Computed values

- α-quartz silicon dioxide, As_Si–Ga_Si complex, charge -1, spin 1/2, about C1 symmetry, nucleus: O with 1 Si at 1.62 Å and 1 As at 1.84 Å, 1.84 Å from the atom with the most spin: r2SCAN on HSE06 geometries (remark: this charge is never the stable one; in a test radical the isotropic part was over 25% off the all-electron value) isotropic ¹⁷O hyperfine coupling a -131 MHz, axial ¹⁷O hyperfine coupling b (A∥ = a + 2b) -40.9 MHz
- NiAl (Pm-3m), Sc on Al's site, rich limits set by the pure elements or spontaneous vacancies, ignoring other compounds: RPBE on r2SCAN geometries (remark: not checked against measurements) solution energy (Ni-rich, Sc from bulk Sc) -0.76 eV, solution energy (Al-rich, Sc from bulk Sc) 0.28 eV